DFT results

According to r²SCAN, Li substituting for Hg (Li_Hg) in zinc-blende HgSe (25% Li-doped) has a unit-cell parameter a of 6.052 Å, a ⟨d⟩ from the doped site to its 4 NNs of 2.528 Å and a volume change per atom of -6.657 %.

According to r²SCAN, As substituting for P (As_P) in HfP2S6 [Fdd2, no. 43] (1 in every 8 substituted) has a unit-cell parameter a of 8.081 Å, a unit cell dimension b of 11.56 Å, a unit cell dimension c of 21.79 Å, a ⟨d⟩ from the doped site to its 4 NNs of 2.213 Å and a volume change per atom of 1.978 %.

According to r²SCAN, Ni substituting for Ta (Ni_Ta) in Si2Ta [P3_212, no. 153] (1 in every 9 substituted) has a unit-cell parameter a of 4.738 Å, a unit cell dimension c of 6.575 Å and a volume change per atom of -1.031 %.

At the r²SCAN level, AgCo4Se8 [I-4m2, no. 119] shows a unit-cell parameter a of 7.122 Å and a unit cell dimension c of 10.07 Å.

According to r²SCAN, AsSc2Te [R-3m, no. 166] has a unit-cell parameter a of 3.982 Å and a unit cell dimension c of 20.04 Å.

According to r²SCAN, Au2RhY [P4/mmm, no. 123] has a unit-cell parameter a of 4.083 Å and a unit cell dimension c of 4.345 Å.

According to r²SCAN, As7PbSb7Y13 [R3, no. 146] has a unit-cell parameter a of 11.26 Å and a unit cell dimension c of 21.11 Å.

At the r²SCAN level, Mn substituting for Cu in Ag2CuSn [P4/mmm] (1 in 8) shows a unit-cell parameter a of 4.046 Å, a unit cell dimension c of 4.270 Å, a ⟨d⟩ from the doped site to its 12 NNs of 2.947 Å and a volume change per atom of 0.754 %.